DFT results

We ran rev-vdW-DF2 on substitutional Mo on the S site in freestanding 2H-MoS2 monolayer and found that its favored charge state with the Fermi energy at the gap centre is 0.00 e.
When the dissociation of AlH(NiPr2) into Al(NiPr2) and H in the gas phase is calculated with r2SCAN-D4//ωB97X-D3(BJ) (remark: not checked against measurements), the D_0 is 1.97 eV.